Simulation summary

Formula  Space group  System  Method  Remark  Result
BPON2  Cc  -  DFT-r2SCAN  -  K0 158 GPa
zinc-blende GeC  F-43m  temperature: 300  r2SCAN+rVV10  -  κL,c(300 K) from DFT (r2SCAN) + phonon BTE 275.27 W/(m K)
SnZrRu2  Fm-3m  -  DFT-r2SCAN  -  magnetic moment 0.00 μ_B/atom
LaV2B6  Immm  -  DFT-r2SCAN  -  enthalpy of formation -0.70 eV per atom
GaZn2AgSe4  I-42m  -  DFT-r2SCAN  -  enthalpy of formation -0.69 eV per atom
cuprous sulfide (Cu2S)  P43212  element: Cu  harmonic phonons in HSE06 (as a correction to r2SCAN's)  -  wavenumber of the lowest-lying q = 0 optical phonon at the HSE06 level (negative for an unstable mode) 39 cm-1; HSE06 hybrid-functional frequency of the top Gamma-point mode excluding the LO shift 312 cm-1; lowest phonon frequency at cell-doubling wavevectors (HSE06, negative if imaginary) 30 cm-1; largest imaginary phonon frequency (HSE06, given as negative, 0 if none) 0 cm-1; HSE06 maximum phonon frequency ω_max 325 cm-1; mean phonon wavenumber at the HSE06 level 159 cm-1
Al3Lu2C3N  P63/mmc  (20-21) facet  DFT-r2SCAN  perhaps lowered by a distortion  surface energy 2.06 J/m²
Ir2Pt3P10  P21/c  -  HSEsol  -  average volume per atom 14.9 A^3/atom
TiMnGeO5  Pnma  -  r2SCAN+U  -  lowest Γ-point optical vibrational wavenumber 72 cm-1
Cu10Si3  P-43m  -  DFT-r2SCAN  -  spectral bandwidth of optical hyperbolicity 0.00 eV; C* (CIE L*C*h) 5; L* 86; colour coordinate a* 0.00; b* component in CIE L*a*b* color space 5; lowest plasma energy Ep over electric-field directions 3.36 eV
BaIr4B4  P42/n  -  DFT-r2SCAN  -  average volume per atom 13.4 A^3/atom
Nb3TiO8  P-4m2  -  r2SCAN, from the optical spectrum  -  intraband plasma energy ħω_p 1.99 eV
Pd15FeO16  Fmmm  gap: HSE06, wavelength: 365, period: 100, width: 30, height: 150  r2SCAN+U, with independent particles  -  film RI at 365 nm 2.22; k_film(365 nm) 1.85
Bi3Rb4SbF16  P1  -  a switching path (energies and Berry phases in PBEsol)  -  intrinsic coercive electric field Ec 17.4 MV/cm
Ta2KRb3Cs2O8  R3  -  PBE0  -  enthalpy of formation -2.26 eV per atom
Al3Pt6TiSc2  I4/mmm  -  DFT-r2SCAN  -  calculated band-gap energy 0.00 eV